DFT results

Task: estimate the r2SCAN result for Ca3Be3AsP3 (P63mc).
Answer: maximum local magnetic moment 0.09 μ_B, magnetization 0.03 T, spin polarization ratio at the Fermi energy (absolute value) 12 % and energy of the lowest non-ferromagnetic order relative to the ferromagnetic state 10 meV per magnetic atom